r2SCAN+SOC gives BaAuSbSe3 in #11 a density of states within about 0.4 eV of the Fermi energy of 0.103 states/eV per atom.
OFR2 predicts that the neutral point defect V(Ti) in ordered Zr0.75Ti0.25N in #65 (simulation box of 32 atoms) has a density of states within about 0.4 eV of the Fermi energy of 0.321 states/eV per atom.
LDA predicts that the neutral point defect V(Se) (next to 1 Sn, 1 Ti and 1 Zr) in ZrTi2SnSe8 in #12 (simulation box of 36 atoms) has a density of states within about 0.4 eV of the Fermi energy of 0.288 states/eV per atom.
r²SCAN gives Ni substituting for In (4-fold site) in In3S4 in Fd-3m (16.7% Ni) a density of states within about 0.4 eV of the Fermi energy of 0.234 states/eV per atom, a spin polarization P close to the Fermi level of -93.99 %, a total magnetic moment per cell of 1.016 μB and a largest atomic spin magnetic moment of 0.914 μB.
r²SCAN gives the neutral point defect Ga(Si) in Pt2GaSi in #11 (simulation box of 32 atoms) a density of states within about 0.4 eV of the Fermi energy of 0.225 states/eV per atom.
HISS predicts that vanadium replacing W (15-fold site) in W3FeB3 in #63 (on 1 of 18 sublattice sites) has a density of states within about 0.4 eV of the Fermi energy of 0.346 states/eV per atom.
BEEF-vdW gives V2Pd9Al in #123 a density of states within about 0.4 eV of the Fermi energy of 0.830 states/eV per atom, a spin polarization P close to the Fermi level of 52.93 % and a largest atomic spin magnetic moment of 1.044 μB.
SCAN+rVV10 predicts that Re substituting for Mn in MnGaGe in P4/nmm (1 in 8) has a density of states within about 0.4 eV of the Fermi energy of 0.354 states/eV per atom, a spin polarization P close to the Fermi level of 10.24 %, a total magnetic moment per cell of 18.55 μB and a largest atomic spin magnetic moment of 3.122 μB.
r²SCAN gives the neutral point defect V(Ni) in NbNi2 in #139 (simulation box of 27 atoms) a density of states within about 0.4 eV of the Fermi energy of 0.589 states/eV per atom.
r2SCAN+rVV10 predicts that the neutral point defect v(V) (next to 3 C and 3 N) in Nb2VCN2 in #156 (simulation box of 48 atoms) has a density of states within about 0.4 eV of the Fermi energy of 0.386 states/eV per atom.
r²SCAN predicts that Ta3W2Mo in Pm has a density of states within about 0.4 eV of the Fermi energy of 0.722 states/eV per atom.
LAK gives ordered Hf0.5Zr0.5Al2 in #216 a density of states within about 0.4 eV of the Fermi energy of 0.314 states/eV per atom.